Computed values

Sr2MgBi2 in #36
functional: r2SCAN+rVV10 and r2SCAN
elastic stiffness C11: 75.2 GPa
elastic stiffness C12: 24.8 GPa
elastic stiffness C13: 22.9 GPa
elastic stiffness C22: 56.2 GPa
elastic stiffness C23: 21.4 GPa
elastic stiffness C33: 31.5 GPa

Zr3O3N2 in #36
functional: r²SCAN
elastic stiffness C44: 88.0 GPa
elastic stiffness C55: 88.2 GPa
elastic stiffness C66: 32.7 GPa